First-principles data

- Ir (iridium) (Fm-3m), self-supporting film (orientation (111), thickness 0.89 nm), 4-layer slab at 300 K, current in the [1-21] direction: PBEsol on rescaled r2SCAN geometries (remark: not checked against measurements) Sharvin conductance per unit width with EF shifted by -0.2 eV 20.0 G₀/nm, Sharvin conductance per unit width with EF shifted by -0.1 eV 19.3 G₀/nm, Sharvin conductance per unit width with EF shifted by +0.1 eV 18.0 G₀/nm, Sharvin conductance per unit width with EF shifted by +0.2 eV 18.6 G₀/nm
- Rh (rhodium) (Fm-3m), self-supporting film (orientation (100), thickness 1.14 nm), 6-layer slab at 300 K, current in the [011] direction: r2SCAN (remark: not checked against measurements) Sharvin conductance per unit width with EF shifted by -0.2 eV 27.2 G₀/nm, Sharvin conductance per unit width with EF shifted by -0.1 eV 27.2 G₀/nm, Sharvin conductance per unit width with EF shifted by +0.1 eV 26.3 G₀/nm, Sharvin conductance per unit width with EF shifted by +0.2 eV 26.6 G₀/nm
- Ru (ruthenium) (P6_3/mmc), self-supporting film (orientation (0001), thickness 2.35 nm), 11-layer slab at 300 K, current in the [1-100] direction: PBEsol on rescaled r2SCAN geometries (remark: not checked against measurements) Sharvin conductance per unit width with EF shifted by -0.2 eV 44.2 G₀/nm, Sharvin conductance per unit width with EF shifted by -0.1 eV 44.0 G₀/nm, Sharvin conductance per unit width with EF shifted by +0.1 eV 47.8 G₀/nm, Sharvin conductance per unit width with EF shifted by +0.2 eV 47.9 G₀/nm
- Cu (copper) (Fm-3m), self-supporting film (orientation (110), thickness 0.25 nm), 2-layer slab at 300 K, current in the [1-10] direction: PBEsol on rescaled r2SCAN geometries (remark: not checked against measurements) Sharvin conductance per unit width with EF shifted by -0.2 eV 4.31 G₀/nm, Sharvin conductance per unit width with EF shifted by -0.1 eV 4.54 G₀/nm, Sharvin conductance per unit width with EF shifted by +0.1 eV 4.87 G₀/nm, Sharvin conductance per unit width with EF shifted by +0.2 eV 5.03 G₀/nm